Computed values

Q: What does optB88-vdW//rev-vdW-DF2 give for CH3CHCHC(ads) → CH2CHCHC(ads) + H(ads) on the Ir(100) surface (remark: not checked against measurements)?
A: The reaction energy with each species adsorbed separately is -0.15 eV.

Task: estimate the optB88-vdW//rev-vdW-DF2 result for the dissociation of adsorbed CH3CH2OH to adsorbed CH2CH2OH and H on Rh(111) with 1.9 preadsorbed acetylacetonate ligands per nm² (1.57 nm² cell, acac: acetylacetonate) (remark: not checked against measurements).
Answer: reaction energy with each species adsorbed separately 0.07 eV